hydrogen-covered silicon (111) surface, reaction GeCl2(g) + H* → GeHCl2* (insertion in a surface bond) at a surface Si atom, 1.15 nm² slab cell by transition-state theory on rev-vdW-DF2//r²SCAN+rVV10 (remark: not checked against measurements) => lg(r/s⁻¹) per free surface site, gas → TS, 1 Torr, 400 °C -4.9, lg(r/s⁻¹) per free surface site, gas → TS, 1 Torr, 600 °C -3.4, lg(r/s⁻¹) per free surface site, gas → TS, 1 Torr, 800 °C -2.4, lg(r/s⁻¹) per free surface site, gas → TS, 1 Torr, 1000 °C -1.7, lg(k/s⁻¹), adsorbed state → TS, at 400 °C 3.5, lg(k/s⁻¹), adsorbed state → TS, at 600 °C 5.4
amorphous SiO₂ (1.4 free OH per nm²), ligand transfer O* + TaF5 → O-TaF4* + F*, which hands F to a top Si atom (originally bonded to 4 O), lateral cell area of 1.45 nm² by transition-state theory on HSE06-D3(BJ)//r²SCAN+rVV10 (remark: not checked against measurements; a higher saddle may lie on the way; a lower path may exist; one patch of a glass that a learned potential made; the barrier may be largely the molecule's release from another site; the site is in a strained three-membered ring; the surface is metastable, as it has a lower form) => log10 of the pseudo-first-order rate constant in s⁻¹ per free site, from the gas at 1 Torr and 250 °C 0.5, log10 of the pseudo-first-order rate constant in s⁻¹ per free site, from the gas at 1 Torr and 350 °C 0.3, log10 of the rate coefficient in s⁻¹ for crossing the activation barrier from the adsorbed state, 150 °C -1.8, log10 of the rate coefficient in s⁻¹ for crossing the activation barrier from the adsorbed state, 250 °C 0.8, log10 of the rate coefficient in s⁻¹ for crossing the activation barrier from the adsorbed state, 350 °C 2.6
uncovered Cu(100) surface, reaction H2 → H* + H* (dissociative adsorption), 1.01 nm² slab cell by transition-state theory on RPBE//r²SCAN+rVV10 (remark: r2SCAN+rVV10 missed its lab check on barriers) => lg(r/s⁻¹) per free surface site, gas → TS, 1 Torr, 100 °C -4.5, lg(r/s⁻¹) per free surface site, gas → TS, 1 Torr, 200 °C -2.7, lg(r/s⁻¹) per free surface site, gas → TS, 1 Torr, 300 °C -1.5, lg(r/s⁻¹) per free surface site, gas → TS, 1 Torr, 400 °C -0.6
(0001) surface of β-Si₃N₄ covered with NH₂ (6.0 nm⁻²) and NH (6.0 nm⁻²), reaction N-AlMe(OiPr)* + N2H4 → N-Al(OiPr)(NHNH2)* + CH4 (co-reactant's ligand exchange; following N-H* + AlMe2(OiPr) → N-AlMe(OiPr)* + CH4; the grafted Al is bonded to one N and two NH2 of the surface), periodic cell with a 1.50 nm² cross section by transition-state theory on r²SCAN+rVV10 (remark: this method missed its lab check on barriers; a lower path may exist) => log_10 r for barrier crossing from the gas phase (r in s⁻¹ per unoccupied site, p = 1 Torr, T = 100 °C) -6.0, log_10 r for barrier crossing from the gas phase (r in s⁻¹ per unoccupied site, p = 1 Torr, T = 200 °C) -4.1, log_10 r for barrier crossing from the gas phase (r in s⁻¹ per unoccupied site, p = 1 Torr, T = 300 °C) -2.8, log_10 r for barrier crossing from the gas phase (r in s⁻¹ per unoccupied site, p = 1 Torr, T = 400 °C) -1.9, log10(k_f/s⁻¹) at 100 °C starting from the adsorbed pre-reaction complex -2.4, log10(k_f/s⁻¹) at 200 °C starting from the adsorbed pre-reaction complex 1.0
bare WO₃(001) slab of the monoclinic polymorph, reaction NH3 → NH2* + H* (dissociative adsorption), 1.08 nm² slab cell by transition-state theory on rev-vdW-DF2//r²SCAN+rVV10 (remark: r2SCAN+rVV10 missed its lab check on barriers; the saddle may be that of another motion) => lg(r/s⁻¹) per free surface site, gas → TS, 1 Torr, 400 °C -2.4, lg(k/s⁻¹), adsorbed state → TS, at 100 °C -12.3, lg(k/s⁻¹), adsorbed state → TS, at 200 °C -7.0, lg(k/s⁻¹), adsorbed state → TS, at 300 °C -3.4, lg(k/s⁻¹), adsorbed state → TS, at 400 °C -0.9
fluorinated (1̄11)-oriented slab of monoclinic ZrO₂ with 18.0 × 10¹⁴ fluorine atoms per cm², ligand transfer F* + BCl3 → Cl* + BFCl2, which hands Cl to a top Zr atom (originally bonded to 5 F and 3 O; already with 1 Cl in place of as many F), lateral cell area of 1.33 nm² by transition-state theory on r²SCAN+rVV10 (remark: this method missed its lab check on barriers; a lower path may exist; a surface atom is also pulled from its site; the starting surface has a lower form; the surface is metastable, as it has a lower form) => log10 of the pseudo-first-order rate constant in s⁻¹ per free site, from the gas at 1 Torr and 150 °C -6.0, log10 of the pseudo-first-order rate constant in s⁻¹ per free site, from the gas at 1 Torr and 250 °C -4.7, log10 of the pseudo-first-order rate constant in s⁻¹ per free site, from the gas at 1 Torr and 350 °C -3.8, log10 of the rate coefficient in s⁻¹ for crossing the activation barrier from the adsorbed state, 150 °C 0.2, log10 of the rate coefficient in s⁻¹ for crossing the activation barrier from the adsorbed state, 250 °C 2.3, log10 of the rate coefficient in s⁻¹ for crossing the activation barrier from the adsorbed state, 350 °C 3.7
bare zinc-blende ZnS(110), etch step XeF2(g) → F (on 1 Zn) + XeF (on 1 S) (XeF2 breaking its Xe-F bond), 1.22 nm² cell by transition-state theory on RPBE//r²SCAN+rVV10 (remark: not checked against measurements) => log10 of the pseudo-first-order rate constant in s⁻¹ per free site, from the gas at 1 Torr and 25 °C -6.9, log10 of the pseudo-first-order rate constant in s⁻¹ per free site, from the gas at 1 Torr and 250 °C -3.0, log10 of the pseudo-first-order rate constant in s⁻¹ per free site, from the gas at 1 Torr and 600 °C -0.8
otherwise bare InP(001)-(2×4) with surface heterodimers, reaction H2(g) + Cl* → H* + HCl(g) (exchange with a surface group; the molecule's H atom bonds to the surface group's Cl atom, and the rest of the molecule stays on the surface) at a surface In atom, H bonded to a neighbouring P, A = 2.77 nm² per cell by transition-state theory on RPBE//r²SCAN+rVV10 (remark: not checked against measurements) => lg(r/s⁻¹) per free surface site, gas → TS, 1 Torr, 400 °C -7.1, lg(r/s⁻¹) per free surface site, gas → TS, 1 Torr, 550 °C -5.1, lg(r/s⁻¹) per free surface site, gas → TS, 1 Torr, 700 °C -3.6
Ge(111), with one H on each top Ge atom, etch step (*Ge)Ge(OH)3 + HF(g) → *GeH + GeF(OH)3(g) (HF breaking the last Ge-Ge back bond; once the site has reacted with 2 H2O), 1.25 nm² cell by transition-state theory on RPBE//r²SCAN+rVV10 (remark: r2SCAN+rVV10 missed its lab check on barriers) => common logarithm of the rate in s⁻¹ per empty site for crossing the barrier from the gas at 1 Torr and 25 °C -25.4, common logarithm of the rate in s⁻¹ per empty site for crossing the barrier from the gas at 1 Torr and 250 °C -13.5, common logarithm of the rate in s⁻¹ per empty site for crossing the barrier from the gas at 1 Torr and 600 °C -7.0, log₁₀[k(25 °C)/s⁻¹] for reaction from the adsorbed complex -19.4, log₁₀[k(250 °C)/s⁻¹] for reaction from the adsorbed complex -5.8
clean In₀.₅Ga₀.₅As(110) surface, reaction AsH3(g) → AsH2* + H* (dissociative adsorption; AsH2 goes to the Ga atom and H to the As atom) at two bonded surface atoms (bare Ga and bare As), 1.46 nm² slab cell by transition-state theory on r²SCAN+rVV10 (remark: this method missed its lab check on barriers; one random arrangement of the alloy) => lg(r/s⁻¹) per free surface site, gas → TS, 1 Torr, 400 °C -1.2, lg(r/s⁻¹) per free surface site, gas → TS, 1 Torr, 550 °C -0.4, lg(r/s⁻¹) per free surface site, gas → TS, 1 Torr, 700 °C 0.2, lg(k/s⁻¹), adsorbed state → TS, at 400 °C 4.7, lg(k/s⁻¹), adsorbed state → TS, at 550 °C 6.1, lg(k/s⁻¹), adsorbed state → TS, at 700 °C 7.1
AlN(10-10), with one NH2 on each top Al and one H on each top N, reaction N-AlEt2* + NH2 → N-AlEt(CH2CH2)* + NH3 (hydrogen abstraction by a radical; following N-H* + AlEt3 → N-AlEt2* + C2H6; the grafted Al is bonded to one N and one NH2 of the surface), 0.93 nm² cell by transition-state theory on r²SCAN+rVV10 (remark: not checked against measurements) => log_10 r for barrier crossing from the gas phase (r in s⁻¹ per unoccupied site, p = 1 Torr, T = 100 °C) 5.0, log_10 r for barrier crossing from the gas phase (r in s⁻¹ per unoccupied site, p = 1 Torr, T = 200 °C) 4.6, log_10 r for barrier crossing from the gas phase (r in s⁻¹ per unoccupied site, p = 1 Torr, T = 300 °C) 4.5, log_10 r for barrier crossing from the gas phase (r in s⁻¹ per unoccupied site, p = 1 Torr, T = 400 °C) 4.4, log10(k_f/s⁻¹) at 100 °C starting from the adsorbed pre-reaction complex 10.2, log10(k_f/s⁻¹) at 200 °C starting from the adsorbed pre-reaction complex 10.8
HfF4(100), ligand transfer F* + GaCl3 → Cl* + GaFCl2, which hands Cl to a top Hf atom (originally bonded to 6 F), 1.52 nm² cell by transition-state theory on rev-vdW-DF2//r²SCAN+rVV10 (remark: r2SCAN+rVV10 missed its lab check on barriers; a higher saddle may lie on the way; the products lie above the transition state) => log10 of the pseudo-first-order rate constant in s⁻¹ per free site, from the gas at 1 Torr and 250 °C 4.2, log10 of the pseudo-first-order rate constant in s⁻¹ per free site, from the gas at 1 Torr and 350 °C 3.5, log10 of the rate coefficient in s⁻¹ for crossing the activation barrier from the adsorbed state, 150 °C 6.7, log10 of the rate coefficient in s⁻¹ for crossing the activation barrier from the adsorbed state, 250 °C 7.7, log10 of the rate coefficient in s⁻¹ for crossing the activation barrier from the adsorbed state, 350 °C 8.4
(0001) surface of fluorinated α-Al₂O₃, 15.3 F atoms/nm², ligand transfer F* + TiCl4 → Cl* + TiFCl3, which hands Cl to a top Al atom (originally bonded to 3 O and 3 F; already with 1 Cl in place of as many F), lateral cell area of 1.37 nm² by transition-state theory on r²SCAN+rVV10 (remark: this method missed its lab check on barriers; a higher saddle may lie on the way; a surface atom is also pulled from its site; the products lie above the transition state) => log10 of the pseudo-first-order rate constant in s⁻¹ per free site, from the gas at 1 Torr and 150 °C -19.7, log10 of the pseudo-first-order rate constant in s⁻¹ per free site, from the gas at 1 Torr and 250 °C -15.4, log10 of the pseudo-first-order rate constant in s⁻¹ per free site, from the gas at 1 Torr and 350 °C -12.4, log10 of the rate coefficient in s⁻¹ for crossing the activation barrier from the adsorbed state, 150 °C -12.3, log10 of the rate coefficient in s⁻¹ for crossing the activation barrier from the adsorbed state, 250 °C -7.4, log10 of the rate coefficient in s⁻¹ for crossing the activation barrier from the adsorbed state, 350 °C -4.0
mixed OH/H termination of Si₀.₅Ge₀.₅(100), with OH on the dimer Si and H on the dimer Ge, on alternate sides of the row, etch step (*GeH)(*Si)2Si(OH) + HCl(g) → (*GeH)(*Si)SiCl(OH) + *SiH (HCl breaking the Si-Si back bond), initial-state d(Si–O) = 1.66 Å, d(Si–Si) = 2.35, 2.37 Å, d(Si–Ge) = 2.47 Å, 1.22 nm² surface cell by transition-state theory on r²SCAN+rVV10 (remark: this method missed its lab check on barriers; a lower path may exist; one random arrangement of the alloy) => log10 of the pseudo-first-order rate constant in s⁻¹ per free site, from the gas at 1 Torr and 25 °C -14.0, log10 of the pseudo-first-order rate constant in s⁻¹ per free site, from the gas at 1 Torr and 250 °C -6.8, log10 of the pseudo-first-order rate constant in s⁻¹ per free site, from the gas at 1 Torr and 600 °C -2.9, log10 of the rate coefficient in s⁻¹ for crossing the activation barrier from the adsorbed state, 25 °C -11.6, log10 of the rate coefficient in s⁻¹ for crossing the activation barrier from the adsorbed state, 250 °C -1.3, log10 of the rate coefficient in s⁻¹ for crossing the activation barrier from the adsorbed state, 600 °C 4.3
GaN (0001) terminated by OH on 75% of the top Ga sites and H₂O on the other 25%, reaction O-H* + Si2Cl6 → O-Si(SiCl3)Cl2* + HCl (first ligand exchange; SiCl3 = trichlorosilyl), 1.05 nm² slab cell by transition-state theory on HSE06-D3(BJ)//r²SCAN+rVV10 (remark: r2SCAN+rVV10 missed its lab check on barriers; the polar slab has an unscreened field) => lg(r/s⁻¹) per free surface site, gas → TS, 1 Torr, 100 °C -0.5, lg(r/s⁻¹) per free surface site, gas → TS, 1 Torr, 200 °C -0.5, lg(r/s⁻¹) per free surface site, gas → TS, 1 Torr, 300 °C -0.5, lg(r/s⁻¹) per free surface site, gas → TS, 1 Torr, 400 °C -0.4
otherwise H-terminated 4H-SiC(112̄0), reaction SiH2(g) + CH3* → CH2(SiH3)* (insertion in a surface bond) at a surface Si atom, hydrogen attached to an adjacent carbon atom, in-plane cell area 1.07 nm² by transition-state theory on rev-vdW-DF2//r²SCAN+rVV10 (remark: not checked against measurements) => log_10 r for barrier crossing from the gas phase (r in s⁻¹ per unoccupied site, p = 1 Torr, T = 1100 °C) 1.9, log_10 r for barrier crossing from the gas phase (r in s⁻¹ per unoccupied site, p = 1 Torr, T = 1350 °C) 2.2, log_10 r for barrier crossing from the gas phase (r in s⁻¹ per unoccupied site, p = 1 Torr, T = 1600 °C) 2.4, log10(k_f/s⁻¹) at 1100 °C starting from the adsorbed pre-reaction complex 10.3
clean InAs(001)(2×4)-β2, reaction Zn(CH3)2(g) → ZnCH3* + CH3* (dissociative adsorption; ZnCH3 goes to the As atom and CH3 to the In atom) at a threefold atom at the trench's edge and the dimer atom that it bears (bare In and bare As), 2.96 nm² slab cell by transition-state theory on rev-vdW-DF2//r²SCAN+rVV10 (remark: r2SCAN+rVV10 missed its lab check on barriers) => lg(r/s⁻¹) per free surface site, gas → TS, 1 Torr, 400 °C 2.0, lg(r/s⁻¹) per free surface site, gas → TS, 1 Torr, 550 °C 2.0, lg(r/s⁻¹) per free surface site, gas → TS, 1 Torr, 700 °C 2.1, lg(k/s⁻¹), adsorbed state → TS, at 400 °C 9.3, lg(k/s⁻¹), adsorbed state → TS, at 550 °C 9.9, lg(k/s⁻¹), adsorbed state → TS, at 700 °C 10.3
OH-terminated β-Ga₂O₃(010) with 5.8 terminal OH/nm² plus 5.8 bridging OH/nm², reaction O-Sn(OMe)3* + H2O → O-Sn(OH)(OMe)2* + MeOH (co-reactant's ligand exchange; following O-H* + Sn(OMe)4 → O-Sn(OMe)3* + MeOH; the grafted Sn is bonded to two O and one OH of the surface), 1.37 nm² slab cell by transition-state theory on HSE06-D3(BJ)//r²SCAN+rVV10 (remark: r2SCAN+rVV10 missed its lab check on barriers) => lg(r/s⁻¹) per free surface site, gas → TS, 1 Torr, 100 °C -5.5, lg(r/s⁻¹) per free surface site, gas → TS, 1 Torr, 200 °C -4.1, lg(r/s⁻¹) per free surface site, gas → TS, 1 Torr, 300 °C -3.1, lg(r/s⁻¹) per free surface site, gas → TS, 1 Torr, 400 °C -2.4, lg(k/s⁻¹), adsorbed state → TS, at 100 °C -2.9, lg(k/s⁻¹), adsorbed state → TS, at 200 °C 0.3
m-HfO₂(1̄11) surface with mixed hydroxylation, 2.3 bridging and 2.3 terminal OH per nm², reaction O-AlMeCl* + H2O → O-AlCl(OH)* + CH4 (co-reactant's ligand exchange; following O-H* + AlMe2Cl → O-AlMeCl* + CH4; the grafted Al is bonded to one O and one OH of the surface), 1.31 nm² slab cell by transition-state theory on HSE06-D3(BJ)//r²SCAN+rVV10 (remark: r2SCAN+rVV10 missed its lab check on barriers; a higher saddle may lie on the way; a lower path may exist; the barrier may be largely the molecule's release from another site) => lg(r/s⁻¹) per free surface site, gas → TS, 1 Torr, 400 °C -1.5, lg(k/s⁻¹), adsorbed state → TS, at 100 °C -10.3, lg(k/s⁻¹), adsorbed state → TS, at 200 °C -5.4, lg(k/s⁻¹), adsorbed state → TS, at 300 °C -2.2, lg(k/s⁻¹), adsorbed state → TS, at 400 °C 0.1
hydroxylated anatase TiO₂(001) with 4.7 terminal OH/nm², reaction O-Ti(NMe2)3* + O3 → O-Ti(NMe2)2(NMeCH2-OOOH)* (oxidant's insertion; following O-H* + Ti(NMe2)4 → O-Ti(NMe2)3* + HNMe2; the grafted Ti is bonded to one O of the surface), 1.28 nm² slab cell by transition-state theory on RPBE//r²SCAN+rVV10 (remark: not checked against measurements; one determinant describes ozone poorly; the starting surface has a lower form) => lg(r/s⁻¹) per free surface site, gas → TS, 1 Torr, 300 °C 0.2, lg(r/s⁻¹) per free surface site, gas → TS, 1 Torr, 400 °C 0.4
otherwise H-terminated diamond (111) surface, reaction PH3(g) → PH2* + H* (dissociative adsorption) at two neighbouring top atoms (bare C and bare C), 0.88 nm² slab cell by transition-state theory on rev-vdW-DF2//r²SCAN+rVV10 (remark: r2SCAN+rVV10 missed its lab check on barriers; a spin crossing wasn't calculated; a structure isn't fully relaxed; its electronic state is in doubt) => lg(r/s⁻¹) per free surface site, gas → TS, 1 Torr, 700 °C 4.6, lg(r/s⁻¹) per free surface site, gas → TS, 1 Torr, 900 °C 4.5, lg(r/s⁻¹) per free surface site, gas → TS, 1 Torr, 1100 °C 4.4
single sheet of h-BN, reaction ZnEt2 → ZnEt* + Et* (dissociative adsorption), periodic cell with a 1.35 nm² cross section by transition-state theory on r²SCAN+rVV10 (remark: this method missed its lab check on barriers) => log_10 r for barrier crossing from the gas phase (r in s⁻¹ per unoccupied site, p = 1 Torr, T = 100 °C) -12.8, log_10 r for barrier crossing from the gas phase (r in s⁻¹ per unoccupied site, p = 1 Torr, T = 200 °C) -10.1, log_10 r for barrier crossing from the gas phase (r in s⁻¹ per unoccupied site, p = 1 Torr, T = 300 °C) -8.3, log_10 r for barrier crossing from the gas phase (r in s⁻¹ per unoccupied site, p = 1 Torr, T = 400 °C) -7.1, log10(k_f/s⁻¹) at 100 °C starting from the adsorbed pre-reaction complex -6.9, log10(k_f/s⁻¹) at 200 °C starting from the adsorbed pre-reaction complex -3.0